Simulation summary

Formula	Space group	System	Functional	Remark	Result
orthorhombic Sr2Mg2GaSn	Pmc21	-	SCAN+rVV10	-	electronic density of states near the Fermi level (within about 0.4 eV) 0.470 states/eV per atom
MnNiP	P4/nmm	(001) surface, 11.6 Å film	DFT-r2SCAN	-	surface formation energy 1.12 J m-2
(10-10) trigonal In2GaP2As surface	P-3m1	9.9 Å film	DFT-HSE06	-	calculated E_g 0.00 eV
(10-11) monoclinic MgZr2 surface	C2/m	10.9 Å film	EAM (force field)	-	surface formation energy 1.26 J m-2
Nb5AlSn2	I4/mcm	-	DFT-r2SCAN	-	cell volume per atom 18.5 A^3/atom
Ba4RhO	P2/m	neutral Rh interstitial, 24-atom cell	DFT-r2SCAN	-	maximum displacement of a host atom from its unrelaxed position 0.746 Å
cubic Fe3O4 (ferrosoferric oxide)	Fd-3m	substitutional Zr on the Fe site (Zr_Fe) (4-fold site), 4.17% Zr	DFT-HSE06	-	total spin moment per cell 98 Bohr magnetons; largest local magnetic moment (spin contribution) 4.068 Bohr magnetons
CoNiSi	Pnma	(110) surface, 4.4 Å film	DFT-r2SCAN	-	magnetic moment per atom 0.42 μ_B/atom
(0 1 0) orthorhombic Zr2Ru3PdSi3 surface	Amm2	10.9 Å film	HSE12s	-	work function Φ 3.73 eV
L21 ThAu2In	-	-	DFT-HSE06	doubtful	electronic density of states near the Fermi level (within about 0.2 eV) 0.337 states/eV per atom; average v_F 10.64 10⁵ m/s
rhombohedral Sr3La4O9	R3	neutral antisite Sr on the La sublattice (Sr_La) (site 2 of 4), 32-atom cell	B3LYP	-	total spin moment per cell 1 Bohr magnetons; largest local magnetic moment (spin contribution) 0.169 Bohr magnetons
Co2HfSi2	I4/mmm	-	optPBE-vdW	-	electronic density of states near the Fermi level (within about 0.4 eV) 0.553 states/eV per atom
trigonal La9In3C2	P-3m1	neutral N interstitial (N_i), 28-atom cell	WC	-	electronic density of states near the Fermi level (within about 0.4 eV) 0.759 states/eV per atom
orthorhombic In2Al5Sb7	Imm2	substitutional Si on the Sb site (Si_Sb) (site 1 of 4), 1 in 14	DFT-HSE06	-	calculated max. energy gap near E_F 1.187 eV; calculated HOMO-LUMO energy gap ΔE_HL 0.000 eV
rhombohedral Ba4Zn2In	R-3m	-	r²SCAN+SOC	-	electronic density of states near the Fermi level (within about 0.2 eV) 0.851 states/eV per atom
CaAuZn3	Cmcm	-	SevenNet-0 (machine-learned potential)	-	formation energy from the elements -0.42 eV atom⁻¹
monoclinic La2Fe2Al2C	C2/m	-	MACE-MPA-0 (machine-learned potential)	doubtful: it relaxed to a cell whose proportions differ from the given one's by over 8%	compression modulus 69 GPa
(0001) rhombohedral Ca4Zn2Al surface	R-3m	8.4 Å film	rMS-RPBEl	doubtful: it includes the strain energy of another functional's geometry	surface formation energy 0.37 J m-2
monoclinic CdZn3Se4	Cm	substitutional Mg on the Zn site (Mg_Zn) (site 1 of 3), 1 in 12	DFT-r2SCAN	-	ΔE_sub -1.20 eV
Ag2CdGeTe2S2	C2	-	r²SCAN+D3(BJ)	doubtful: it includes the strain energy of another functional's geometry	E_mix (ref. Ag2CdGeTe4 and Ag2CdGeS4, both I-4) 31.54 meV/atom
orthorhombic Mg4LaCePtCu	Amm2	-	DFT-PBEsol	-	magnetic moment per atom 0.10 μ_B/atom
orthorhombic Ba2SrO3	Immm	-	MACE-MPA-0 (machine-learned potential)	-	compression modulus 69 GPa
BaIr2Sn2	-	thin film exposing the (010) face, about 12 Å thick (on the ordered crystal's own axes), with Ge for the outermost Sn	DFT-PBEsol	-	electronic density of states near the Fermi level (within about 0.2 eV) 0.460 states/eV per atom
MgScHfFe	P4mm	-	DFT-PBEsol	-	compression modulus 76 GPa